DFT results

Formula; Symmetry; Method; Electronic permittivity by r2SCAN; experimental value
Cs2LiPS4; Cmc21; DFT (r2SCAN); 3.48; -
tetragonal MgGa2Te4; P-42m; DFT (r2SCAN); 7.93; -
rhombohedral NaInSe2; R-3m; DFT (r2SCAN); 6.47; -
GaSbO4; I41md; DFT (r2SCAN); 4.08; -
tetragonal Na2MgSiS4; I-4; DFT (r2SCAN); 3.65; -
rhombohedral LuCo(BO3)2; R-3; DFT (r2SCAN); 4.46; -
orthorhombic SnF2; Fdd2; DFT (r2SCAN); 3.08; -
CsNO2; Amm2; DFT (r2SCAN); 2.47; -
RbBr2; I4/mmm; DFT (r2SCAN); 3.79; -
CuAu-ordered CuGaS2; P-4m2; DFT (r2SCAN); 7.40; CuGaS2 (I-42d): electronic permittivity = 6.15 (298 K)
monoclinic As2S3; P21; DFT (r2SCAN); 6.25; As2S3 (P21/c): electronic permittivity = 7.5
triclinic RbHgGeF6; P-1; DFT (r2SCAN); 2.04; -
monoclinic Ga2O3; -; DFT (r2SCAN); 3.77; electronic permittivity = 3.6 (β)
SrZrN2; R-3m; DFT (r2SCAN); 9.07; -
orthorhombic AcI3; Cmcm; DFT (r2SCAN); 4.60; -
rhombohedral CsBOS; R3m; DFT (r2SCAN); 2.86; -